When cementite-type Pd3Si is calculated with DFT (r2SCAN), the bulk resistivity times mean free path, ρ_0λ is 31.9 10⁻¹⁶ Ω m², the product of bulk resistivity and mean free path along the most favourable axis is 28.4 10⁻¹⁶ Ω m², the worst-axis ρλ product is 35.5 10⁻¹⁶ Ω m² and the signed spin polarisation of the current (majority +, minority −) is 0.00 %.